Relaxed structures from a DFT study of gaseous TeMe(NEt2); name: (diethylamido)(methyl)tellurium

They can include metastable forms and fragments. An ion may have rearranged or come apart. Learned potentials proposed many of the starting structures.

The neutral form of TeMe(NEt2) (5 C, 13 H, 1 N and 1 Te atoms, singlet), relaxed in ωB97X-D3(BJ):
20
pbc="F F F"
Te -0.508 1.289 1.283
C 0.534 2.546 -0.082
H 0.053 2.537 -1.069
H 0.483 3.565 0.33
H 1.587 2.248 -0.166
C -2.473 -0.427 -0.873
C -0.96 -0.555 -0.978
N -0.271 -0.463 0.312
C 1.111 -0.945 0.228
C 1.748 -1.214 1.584
H -2.777 0.578 -0.544
H -2.869 -1.156 -0.15
H -2.937 -0.619 -1.854
H -0.565 0.182 -1.71
H -0.718 -1.55 -1.392
H 1.751 -0.257 -0.364
H 1.078 -1.891 -0.341
H 1.115 -1.895 2.175
H 1.885 -0.289 2.162
H 2.735 -1.683 1.449

The cation of TeMe(NEt2) (5 C, 13 H, 1 N and 1 Te atoms, charge +1, doublet), relaxed in ωB97X-D3(BJ):
20
pbc="F F F"
Te -0.066 0.775 -1.75
C -1.818 1.813 -1.24
H -2.674 1.127 -1.215
H -1.695 2.344 -0.288
H -1.959 2.542 -2.051
C -0.27 0.776 1.987
C -0.827 -0.241 0.994
N 0.032 -0.394 -0.186
C 1.111 -1.384 -0.079
C 2.06 -1.413 -1.262
H 0.732 0.488 2.337
H -0.93 0.837 2.864
H -0.201 1.78 1.538
H -1.838 0.037 0.668
H -0.906 -1.237 1.458
H 0.627 -2.368 0.054
H 1.662 -1.169 0.853
H 1.542 -1.668 -2.201
H 2.821 -2.188 -1.095
H 2.596 -0.458 -1.385

The anion of TeMe(NEt2) (5 C, 13 H, 1 N and 1 Te atoms, charge -1, doublet), relaxed in ωB97X-D3(BJ):
20
pbc="F F F"
Te -0.135 3.111 1.109
C 1.115 2.707 -0.611
H 0.587 2.06 -1.329
H 1.377 3.646 -1.119
H 2.045 2.204 -0.305
C -2.585 -0.923 -0.922
C -1.206 -0.376 -0.575
N -0.464 -1.275 0.268
C 0.822 -0.733 0.611
C 1.627 -1.679 1.492
H -3.172 -1.089 -0.006
H -2.509 -1.886 -1.455
H -3.138 -0.213 -1.56
H -1.284 0.612 -0.065
H -0.626 -0.169 -1.5
H 0.669 0.249 1.115
H 1.387 -0.484 -0.313
H 1.809 -2.641 0.983
H 1.082 -1.889 2.426
H 2.601 -1.234 1.757
